tetragonal BaO2 (I4/mmm), +4.5% shear strain between [001] and [110]
functional: hybrid DFT (HSE06)
calculated smallest valence-to-conduction band gap at the same k-point: 3.794 eV
strain energy per atom: 3.446 meV/atom
τ_shear: 1.499 GPa

CdMgSe2 (P4/mmm)
functional: hybrid DFT (HSE06)
calculated smallest valence-to-conduction band gap at the same k-point: 1.431 eV

RbYSnBr6 (P312)
functional: HSE03
calculated smallest valence-to-conduction band gap at the same k-point: 4.121 eV

Mg4S2SeTe (Amm2)
functional: r2SCAN0
calculated smallest valence-to-conduction band gap at the same k-point: 3.533 eV

InGaAl3Sb5 (R3m)
functional: hybrid DFT (HSE06)
calculated smallest valence-to-conduction band gap at the same k-point: 0.806 eV

Ag3VTe4 (P-43m), biaxially strained by -2% in the (110) plane
functional: HISS
calculated smallest valence-to-conduction band gap at the same k-point: 1.514 eV
strain energy per atom: 2.515 meV/atom
half-trace of the in-plane stress tensor (compression negative): -0.584 GPa

InPS2Se2 (C2)
functional: DD-RSH-CAM
calculated smallest valence-to-conduction band gap at the same k-point: 3.588 eV

K4ZnSb2 (R-3m)
functional: hybrid DFT (HSE06)
calculated smallest valence-to-conduction band gap at the same k-point: 1.487 eV

Cd3PBrI2 (Pm), +1.5% [010] uniaxial strain
functional: hybrid DFT (HSE06)
calculated smallest valence-to-conduction band gap at the same k-point: 2.138 eV

SnSi2Ge2 (Cm)
functional: DFT (r2SCAN)
calculated smallest valence-to-conduction band gap at the same k-point: 0.720 eV

Ca4As2HBr (R-3m)
functional: rev-vdW-DF2
calculated smallest valence-to-conduction band gap at the same k-point: 1.611 eV

TiZr3SSe7 (P3m1), biaxially strained by +0.5% in the (0001) plane
functional: HISS+SOC
calculated smallest valence-to-conduction band gap at the same k-point: 1.101 eV

rhombohedral Al4C3, -3% [1-100] uniaxial strain
functional: optB88-vdW
calculated smallest valence-to-conduction band gap at the same k-point: 2.048 eV

AlVO4 (P2/c), at 3 GPa
functional: hybrid DFT (HSE06)
calculated smallest valence-to-conduction band gap at the same k-point: 2.882 eV

MgBe2Zn2Se5 (R3m), on the lattice of MgBe2Zn2S5
functional: hybrid DFT (HSE06)
calculated smallest valence-to-conduction band gap at the same k-point: 3.821 eV

CdGaAlSSe3 (P1), biaxially strained by +1% in the (001) plane
functional: HSE12
calculated smallest valence-to-conduction band gap at the same k-point: 3.233 eV
strain energy per atom: 0.695 meV/atom
half-trace of the in-plane stress tensor (compression negative): 0.430 GPa

PbSnZn2Te4 (I-4)
functional: hybrid DFT (HSE06)
calculated smallest valence-to-conduction band gap at the same k-point: 1.720 eV
directional harmonic mean hole mass ⟨1/mh*⟩⁻¹: 0.598 m₀

Al3GaO4 (P1), +1.2% uniaxial strain along [001]
functional: evGW@r2SCAN
calculated smallest valence-to-conduction band gap at the same k-point: 5.194 eV

CsRb2Bi (Fm-3m)
functional: hybrid DFT (HSE06)
calculated smallest valence-to-conduction band gap at the same k-point: 0.821 eV

BiAlF6 (R-3)
functional: hybrid DFT (HSE06)
calculated smallest valence-to-conduction band gap at the same k-point: 7.073 eV

3R-WS2 (R3m), +1% [11-20] uniaxial strain
functional: GFN1-xTB (tight binding)
remark: doubtful: it relaxed to a cell whose proportions differ from the given one's by over 8%
calculated smallest valence-to-conduction band gap at the same k-point: 2.056 eV
experiment: unstrained WS2 (3R, R3m): smallest direct gap 2.06 eV (77 K, A exciton transition energy, exciton binding not added)

BFCl2 (Cmcm), at 1.5 GPa
functional: RS-DDH
calculated smallest valence-to-conduction band gap at the same k-point: 9.086 eV

BeCdSe2 (P-4m2), +1% biaxial strain in the (001) plane, other dimensions held
functional: hybrid DFT (HSE06)
calculated smallest valence-to-conduction band gap at the same k-point: 2.449 eV

BaPtO3 (Cmcm)
functional: optB88-vdW
calculated smallest valence-to-conduction band gap at the same k-point: 0.553 eV